Calculated properties

* La2Zn3In2 (C2/m): DFT (r2SCAN) absolute value of the nuclear quadrupole coupling constant of indium 272 MHz, highest zero-field quadrupole resonance frequency of the In nuclei 44.3 MHz
* Rb2 S4 Sr1 Th1 (P2/m): r2SCAN+rVV10 absolute value of the nuclear quadrupole coupling constant of thorium 1633 MHz, highest zero-field quadrupole resonance frequency of the Th nuclei 452 MHz
* Cu6 Ga1 Zn8 (R-3): DFT (r2SCAN) absolute value of the nuclear quadrupole coupling constant of gallium 52.9 MHz, highest zero-field quadrupole resonance frequency of the Ga nuclei 26.4 MHz
* Ba2Ag2SeSF2 (P4mm): DFT (r2SCAN) absolute value of the nuclear quadrupole coupling constant of sulfur 2.66 MHz, highest zero-field quadrupole resonance frequency of the S nuclei 1.33 MHz, electric field gradient Vzz at F 0.57 ×10²¹ V/m², F-site field-gradient asymmetry parameter 0.28